PdAg2ZnAl4 (#38), +0.8% biaxial strain in the (010) plane by GGA-PBEsol -> DOS within ~0.2 eV of EF 0.248 states/eV per atom, direction-averaged in-plane stress σip (positive for tension) 1.399 GPa
ordered Sn0.25Ge0.75Se (#6) by SevenNet-l3i5 (machine-learned potential) -> Voigt–Reuss–Hill shear modulus 13.50 GPa, Hill-averaged Young's modulus 35.51 GPa, Poisson's ratio from the Hill-averaged bulk and shear moduli 0.315, longitudinal sound velocity vl (polycrystalline) 3.064 km/s, transverse elastic wave velocity in the polycrystal 1.592 km/s, elastic-constant Debye temperature TD 180.4 K
Hf3AlC (#221) by SevenNet-0 (machine-learned potential) -> Voigt–Reuss–Hill shear modulus 45.23 GPa, Hill-averaged Young's modulus 121.6 GPa, elastic stiffness constant C11 239.5 GPa, elastic stiffness constant C12 75.35 GPa, elastic stiffness constant C44 29.66 GPa, Poisson's ratio from the Hill-averaged bulk and shear moduli 0.344
GeSn2Mg3O6 (#25), at 6 GPa by PBE+D3(BJ) -> mean atomic volume 13.1 A^3/atom
Al3PAs2 (#44), at 3 GPa by B3LYP -> theoretical lowest direct bandgap 3.039 eV
tetragonal Ruddlesden-Popper Sr3Hf2O7, at 3 GPa by r²SCAN -> unit cell dimension a 4.070 Å, lattice parameter c 20.76 Å, calculated density 7.069 g/cm³, average nearest-neighbour interatomic distance 2.170 Å, d_min(Hf–first shell) 2.035 Å, maximum distance from Hf to its first-shell neighbors 2.064 Å
SnSi2O6 (#21), at 4 GPa by BLYP -> average electron effective mass 0.76 mₑ
ordered Cd0.5Hg0.5S (#156) by GGA-PBEsol -> unit cell dimension a 4.151 Å, lattice parameter c 6.752 Å, calculated density 6.215 g/cm³, average nearest-neighbour interatomic distance 2.535 Å
Li5AgCl6 (#164) by r²SCAN (remark: doubtful: it includes the strain energy of another functional's geometry) -> enthalpy of formation -1.83 eV atom⁻¹
Hf2PtS5Se, 2D form by GGA-PBE (remark: doubtful) -> ionization potential 5.94 eV
Ba2TiSnO6 (#225) by HSE06 -> theoretical lowest direct bandgap 4.221 eV
Zr6NbN7 (R-3m) by GGA-PBEsol -> mean atomic volume 11.6 A^3/atom